Computed values

Titanium incorporated on the boron sublattice in zincblende BAs (net spin 0 μB at charge +1 and 1 μB at charge 0, in a metastable form at charge 0) was studied in HSE06 (remark: it has rearranged away from the named sites; such barriers missed their lab check, and real ones can be far lower), where its Marcus capture barrier (hole capture at charge 0) equals 0.57 eV.

Zn on Si's site next to interstitial C in diamond cubic Si (space group Fd-3m) (net spin 0 μB at charge 0 and 1 μB at charge -1, in a metastable form at charge -1) was studied in r2SCAN (remark: it has rearranged away from the named sites; the same atoms are lower as another defect; one charge would lose its carrier to a band; other motions may carry the capture; such barriers missed their lab check, and real ones can be far lower), where its Marcus capture barrier (hole capture at charge -1) equals 2.02 eV.

Mo on Al's site in α-Al2O3 (space group R-3c) (net spin 3 μB at charge 0 and 2 μB at charge -1) was studied in HISS (remark: a lower electronic state was found; such barriers missed their lab check, and real ones can be far lower), where its Marcus capture barrier (electron capture at charge 0) equals 0.15 eV.

Oxygen incorporated on the nitrogen sublattice in wurtzite AlN (net spin 1 μB at charge 0 and 0 μB at charge -1) was studied in r2SCAN (remark: one charge is never the lowest (negative U); one vibration describes it poorly; from an extrapolated curve; such barriers missed their lab check, and real ones can be far lower), where its Marcus capture barrier (electron capture at charge 0) equals 0.18 eV and its Marcus capture barrier (hole capture at charge -1) equals 1.76 eV.

A complex of zirconium incorporated on the silicon sublattice and a vacant oxygen site in low quartz (SiO2) (net spin 1 μB at charge +1 and 0 μB at charge 0) was studied in HSE06 (remark: one charge is never the lowest (negative U); such barriers missed their lab check, and real ones can be far lower), where its Marcus capture barrier (electron capture at charge +1) equals 2.20 eV, its classical capture barrier from the configuration-coordinate curves (hole capture at charge 0) equals 0.38 eV and its Marcus capture barrier (hole capture at charge 0) equals 0.24 eV.

Within HISS, zinc incorporated on the hafnium sublattice in ordered Hf0.5Zr0.5O2 (space group No. 7) (net spin 0 μB at charge 0 and 1 μB at charge -1) (remark: a lower electronic state was found; one charge is never the lowest (negative U); one vibration describes it poorly; the host also self-traps holes; from an extrapolated curve; such barriers missed their lab check, and real ones can be far lower) is found to have a Marcus capture barrier (hole capture at charge -1) of 0.23 eV.

C on O's site next to Sn on Hf's site in monoclinic HfO2 (space group P21/c) (on the O site with 4 Hf neighbours at a mean 2.20 Å, net spin 2 μB at charge 0 and 1 μB at charge -1, in a metastable form at charge 0) was studied in DD-r2SCAN (remark: one charge is never the lowest (negative U); such barriers missed their lab check, and real ones can be far lower), where its Marcus capture barrier (electron capture at charge 0) equals 1.42 eV.

Sc on Ga's site next to interstitial N in wurtzite GaN (space group P63mc) (net spin 2 μB at charge +1 and 1 μB at charge 0) was studied in HISS (remark: such barriers missed their lab check, and real ones can be far lower), where its Marcus capture barrier (electron capture at charge +1) equals 0.21 eV, its classical capture barrier from the configuration-coordinate curves (hole capture at charge 0) equals 0.14 eV and its Marcus capture barrier (hole capture at charge 0) equals 0.04 eV.

Within DD-r2SCAN, lead incorporated on the zirconium sublattice in monoclinic ZrO2 (space group No. 14) (net spin 0 μB at charge 0 and 1 μB at charge -1) (remark: one charge is never the lowest (negative U); such barriers missed their lab check, and real ones can be far lower) is found to have a Marcus capture barrier (electron capture at charge 0) of 0.30 eV.

Within HSE06, a vacancy of Sc in cubic Sc2O3 (space group Ia-3) (on the Sc site with 6 O neighbours at a mean 2.12 Å, net spin 0 μB at charge -1 and 1 μB at charge -2, in a metastable form at charge -2) (remark: one charge is never the lowest (negative U); a lower electronic state was found; the carrier changes its orbital on the way; one vibration describes it poorly; such barriers missed their lab check, and real ones can be far lower) is found to have a Marcus capture barrier (electron capture at charge -1) of 0.01 eV, a classical capture barrier from the configuration-coordinate curves (hole capture at charge -2) of 0.25 eV and a Marcus capture barrier (hole capture at charge -2) of 0.12 eV.

Within HSE06, vanadium incorporated on the tin sublattice in tetragonal rutile SnO2 (net spin 1 μB at charge +2 and 0 μB at charge +1) (remark: the carrier changes its orbital on the way; from an extrapolated curve; such barriers missed their lab check, and real ones can be far lower) is found to have a Marcus capture barrier (electron capture at charge +2) of 0.40 eV, a classical capture barrier from the configuration-coordinate curves (hole capture at charge +1) of 0.25 eV and a Marcus capture barrier (hole capture at charge +1) of 0.23 eV.

Osmium incorporated on the magnesium sublattice in rocksalt MgO (net spin 2 μB at charge +2 and 1 μB at charge +1) was studied in r2SCAN (remark: such barriers missed their lab check, and real ones can be far lower), where its Marcus capture barrier (electron capture at charge +2) equals 1.71 eV, its classical capture barrier from the configuration-coordinate curves (hole capture at charge +1) equals 0.14 eV and its Marcus capture barrier (hole capture at charge +1) equals 0.11 eV.

Within DD-r2SCAN, sodium incorporated on the gallium sublattice in β-Ga2O3 (on the Ga site with 6 O neighbours at a mean 2.00 Å, net spin 2 μB at charge +2 and 1 μB at charge +1) (remark: such barriers missed their lab check, and real ones can be far lower) is found to have a Marcus capture barrier (electron capture at charge +2) of 1.78 eV.

Within HISS, Al on Si's site next to C on Si's site in beta-Si3N4 (space group P63/m) (net spin 1 μB at charge 0 and 0 μB at charge -1, in a metastable form at charge -1) (remark: such barriers missed their lab check, and real ones can be far lower) is found to have a Marcus capture barrier (hole capture at charge -1) of 0.35 eV.

Within HISS, a complex of arsenic incorporated on the silicon sublattice and a vacant silicon site in 4H-SiC (on the quasi-cubic site of Si and the quasi-cubic site of Si, net spin 2 μB at charge -1 and 1 μB at charge -2) (remark: the spin is unsure; such barriers missed their lab check, and real ones can be far lower) is found to have a Marcus capture barrier (electron capture at charge -1) of 0.18 eV.

Silver incorporated on the gallium sublattice in zincblende GaAs (space group No. 216) (net spin 2 μB at charge 0 and 1 μB at charge -1) was studied in r2SCAN (remark: the carrier changes its orbital on the way; such barriers missed their lab check, and real ones can be far lower), where its Marcus capture barrier (electron capture at charge 0) equals 1.60 eV and its Marcus capture barrier (hole capture at charge -1) equals 0.10 eV.